DFT results

Al impurity at the Sigma 3 (111) symmetric tilt boundary about [1-10] in bcc Mo (areal solute density 1/0.69 nm⁻²) was studied in r2SCAN (remark: this method missed its lab check), where its lowest segregation energy, referenced to a substitutional site in bulk Mo (negative values favour segregation) equals -0.24 eV.

Within HSE06, a substitutional iridium dopant in Si (charge 0, spin 1/2, about C3v symmetry, nucleus: Si with 4 Si at 2.35 to 2.36 Å, 3.95 Å from the atom with the most spin, mean of 3 alike) (remark: the isotropic part lacks core polarization) is found to have an A_iso(²⁹Si) of -40.5 MHz and a ²⁹Si anisotropic hyperfine parameter b (with A∥ = a + 2b) of -5.52 MHz.

Within PBEsol ΔSCF on r2SCAN+rVV10 geometries, a surface Hf atom (bonded to 4 O, and to O of the adsorbate; 0.8 Å below the adsorbate-free surface's top heavy atom) beside intact adsorbed acetic acid on bare (001) surface of monoclinic HfO2 (adsorbate coverage of 0.95 per nm²) (remark: its lab check passed, but had no case like this; the surface is metastable, as it has a lower form; its calibration, in a metal, may not carry over; at best metastable, as a reacted form is lower; a bond of the surface opens; less sure for a transition metal in a compound) is found to have a Hf 4f7/2 BE (vs. E_vac of the adsorbate-free surface, one-point calibration to experiment) of 21.61 eV.

The model's 49 Hf atoms bonded to seven O in the monoclinic HfO2(010) in a stack of m-HfO2(010) between two Mo(110) contacts (5.6 extra O/nm²) was studied in PBEsol on r2SCAN geometries (remark: atoms' shifts narrowly missed their lab check; one small model of the interface; the shift's zero is unsure by a few tenths of an eV; the frozen core made Hf's shifts 21% too large in test molecules), where its avg. initial-state Hf 4f CLS w.r.t. the average BE 3–5.5 Å from the metal in m-HfO2(010) equals 0.03 eV, its min ΔE_init(Hf 4f) relative to the mean binding energy 3–5.5 Å from the metal in monoclinic HfO2(010) equals -0.44 eV and its Hf 4f initial-state CLS, maximum (ref. mean line in m-HfO2(010), 3–5.5 Å from metal) equals 0.26 eV.

A freestanding nanowire (growth direction [110], diameter 1.28 nm) of cubic Al [Fm-3m] (periodic cell containing 23 atoms) was studied in r2SCAN (remark: this method missed its lab check on elements' work functions), where its Φ equals 4.19 eV.

RuF* dissociation to Ru* and F* on the Al-terminated RuAl(100) surface was studied in harmonic transition-state theory on optB88-vdW//rev-vdW-DF2 (remark: the same calculation in rev-vdW-DF2 missed its lab check on barriers; an earlier saddle may be higher), where its base-10 logarithm of the forward reaction rate constant in s⁻¹ at 200 °C equals 13.0, its base-10 logarithm of the forward reaction rate constant in s⁻¹ at 300 °C equals 12.9, its base-10 logarithm of the forward reaction rate constant in s⁻¹ at 400 °C equals 12.8 and its log10 k_b (s⁻¹ per site, unit coverages) at 300 °C equals 5.7.

The reaction N-H* + Ru(tmm)(CO)3 → N-Ru(CO)3(tmm·H)* (Ru(tmm)(CO)3 = tricarbonyl(trimethylenemethane)ruthenium) at a full inhibitor layer of dichlorodimethylsilane (bound by SiMe2Cl2 + H* → SiC2H6Cl* + HCl; 2.6 per nm²) on amorphous Si3N4 with 4.3×10¹⁴ cm⁻² NH2 and 4.3×10¹⁴ cm⁻² NH (simulation cell cross-section 1.16 nm²) was studied in rev-vdW-DF2//r2SCAN+rVV10 (remark: not checked against measurements; its edge-sharing tetrahedra may be unusually reactive; one patch of a glass that a learned potential made; the slab has a lower form), where its reaction energy from the separated reactants to the adsorbed products equals 2.20 eV.

Within B2GP-PLYP-D3(BJ)//ωB97X-D3(BJ), the gas-phase dissociation Co(CO)(NO)(SMe2) → Co(CO)(NO) + Me2S (remark: not checked against measurements) is found to have a 0 K bond dissociation energy of 1.36 eV.

Reacted SiHCl3 (split into Cl2HSi (on Ti) and Cl (on Ti)) on clean TiN(100) surface (adsorbate coverage of 0.86 per nm²) was studied in r2SCAN on r2SCAN+rVV10 geometries (remark: other products may be lower), where its WF after adsorption equals 4.17 eV.

Within HSE06 on r2SCAN geometries, an O atom (bonded to 1 In, 1 Ga and 2 Zn; 3.49 Å from the defect) at interstitial H (charge -1; as a hydroxyl; nearest metals Ga at 2.4 Å, In at 2.5 Å, In at 2.8 Å, In at 3.2 Å and Zn at 3.3 Å) in amorphous phase of InGaZnO4 (3 K/ps quench) (remark: such values missed their lab check; a learned potential made the glass; it may ionize in a larger cell; metals trap two of the electrons, and in HSE06 such forms are almost never as stable as charge +1; includes a lasting rearrangement of the glass; the sign means little, as η is near 1) is found to have an oxygen-17 quadrupolar coupling C_Q of -3.11 MHz.

A freestanding (100) thin film (t = 0.77 nm) of cubic Ir [Fm-3m] (4 atomic layers thick, top surface covered by an ordered chlorine overlayer at 6.7 atoms nm⁻²) was studied in r2SCAN (remark: this method missed its lab check on elements' work functions), where its electron work function W, mean of the top and bottom sides equals 5.53 eV.

Within transition-state theory on ωB97M-V//r2SCAN+rVV10, tricarbonyl(trimethylenemethane)ruthenium adsorbed on amorphous Ta2O5 with 4.7 OH/nm² (simulation cell cross-section 1.27 nm²) (remark: not checked against measurements; one patch of a glass that a learned potential made; the slab has a lower form) is found to have an Arrhenius E_des for intact molecular desorption at 250 °C of 0.93 eV, a log10 of the molecular desorption rate constant in s⁻¹ at 150 °C of 6.4, a log10 of the molecular desorption rate constant in s⁻¹ at 250 °C of 8.5, a log10 of the molecular desorption rate constant in s⁻¹ at 350 °C of 10.0 and a log10 of the molecular desorption rate constant in s⁻¹ at 450 °C of 11.0.

Interstitial Ag in β-Ga2O3 [C2/m] (in the growth that favours it most, with chemical potentials relative to the elements of 0 eV for Ag) was studied in r2SCAN with HSE06 band edges (remark: a lower state may be missing; the defect may not keep this charge in a larger cell; an unsure finite-size correction; not checked against measurements), where its E_f(q = +4, E_F = E_VBM) equals -0.59 eV.

Within r2SCAN on r2SCAN+rVV10 geometries, intact adsorbed SiMe3(NHSiMe3) on α-cristobalite SiO2(101) with 4.9 Q³ silanols/nm² (adsorbate coverage of 0.61 per nm²) is found to have an adsorption-induced vacuum level shift ΔE_vac (relative to the surface without adsorbate) of -0.48 eV.

Within ωB97X-D3(BJ), the gas-phase insertion Ga(CH3)3 + SiH2 → Ga(SiH2CH3)(CH3)2 is found to have a r(Ga–C) of the reacting bond in the first reactant of 1.97 Å, a MBO(Ga–C) for the reacting bond in the first reactant of 1.03 and a Ga Hirshfeld charge (first reactant) of 0.52 e.

Within rev-vdW-DF2//r2SCAN+rVV10, (cyclopentadienyl)tris(dimethylamido)hafnium adsorbed on a full inhibitor layer of HCOOH (bound by HCOOH → CHO2* + ½ H2; 7.4 per nm²) on W(110) (clean surface) (simulation cell cross-section 1.48 nm²) (remark: not checked against measurements) is found to have an energy change on adsorption of the intact molecule (negative if bound) of -0.69 eV.

Within r2SCAN+rVV10, an F atom (bonded to Al of the surface; F-surface Al 1.64 Å) of reacted MoF6 (split into F4Mo (on Al and O) and 2 × F (on Al)) on clean α-Al2O3(0001) (adsorbate coverage of 0.73 per nm²) (remark: other products may be lower) is found to have a height h above the top non-H atom of the adsorbate-free slab of 2.3 Å.

One Kr atom in AlN in the amorphous state (closest guest–host pair Kr···Al at 2.46 Å, in one cell's bottleneck centred 0.98 Å from the nearest atom of the glass without the guest) was studied in r2SCAN+rVV10 (remark: a learned potential made the glass; bonds of the glass change; a lower path may be missing), where its hopping distance for the barrier crossing equals 0.9 Å, its maximum displacement of any glass atom between the initial and final states of the hop equals 1.6 Å, its diffusion barrier of that individual hop from its less stable site, with coarser settings equals 0.48 eV and its diffusion barrier of that individual hop from its more stable site, with coarser settings equals 1.44 eV.

eta-AuSn4 [Ccce] (r2SCAN structure, axes c < a < b) was studied in r2SCAN, where its ballistic-limit conductance per cross-sectional area, current crossing the (001) plane equals 0.495 ×10¹⁵ S/m², its ballistic-limit conductance per cross-sectional area, current crossing the (100) plane equals 0.550 ×10¹⁵ S/m², its ballistic-limit conductance per cross-sectional area, current crossing the (010) plane equals 0.499 ×10¹⁵ S/m², its ballistic-limit conductance per cross-sectional area, current crossing the (110) plane equals 0.554 ×10¹⁵ S/m², its ballistic-limit conductance per cross-sectional area, current crossing the (101) plane equals 0.524 ×10¹⁵ S/m² and its ballistic-limit conductance per cross-sectional area, current crossing the (011) plane equals 0.507 ×10¹⁵ S/m².

Within transition-state theory on ωB97M(2)//PBE0-D3(BJ), the gas-phase reaction Si(NEt2)4 → Si(NHEt)(NEt2)3 + C2H4 (remark: not checked against measurements) is found to have a log10 of the high-pressure-limit unimolecular rate constant k∞ in s⁻¹ at 200 °C of -18.4, a log10 of the high-pressure-limit unimolecular rate constant k∞ in s⁻¹ at 300 °C of -12.7 and a log10 of the high-pressure-limit unimolecular rate constant k∞ in s⁻¹ at 400 °C of -8.8.

Within transition-state theory on HSE06-D3(BJ)//r2SCAN+rVV10, tetrakis(ethylmethylamido)hafnium adsorbed on a-MoO3 surface (4.1 OH nm⁻²) representing the native oxide of molybdenum (1.46 nm² periodic slab, gas held at 10 Pa) (remark: not checked against measurements; an electron probably moves on adsorption; one patch of a glass that a learned potential made) is found to have a log10(equilibrium coverage) of the molecularly adsorbed species at 250 °C, as a fraction of sites and with reactions neglected of 0.0.

Within r2SCAN, an O atom (bonded to 1 In and 3 Zn; 3.93 Å from the defect) at an O vacancy holding two H (charge 0; as two H on metals; the missing O was bonded to 3 In and 1 Zn; nearest metals Zn at 1.9 Å, In at 2.1 Å, In at 2.2 Å, In at 2.7 Å and Zn at 3.2 Å) in amorphous In-Zn-O with In:Zn = 1:1 (remark: such values missed their lab check; a learned potential made the glass; the sign means little, as η is near 1) is found to have an oxygen-17 quadrupolar coupling C_Q of 2.61 MHz and an EFG asymmetry parameter η of 0.91.

the gas-phase reaction BiMe2Ph → BiMe2 + Ph was studied in CCSD(T)//PBE0-D3(BJ) (remark: not checked against measurements), where its bond-breaking enthalpy at 298 K equals 260.0 kJ/mol.

the gas-phase reaction AlH3(NMe3) + H2O → AlH2(OH)(NMe3) + H2 was studied in CCSD(T)//PBE0-D3(BJ) (remark: not checked against measurements), where its ΔrH(298 K) equals -123.0 kJ/mol.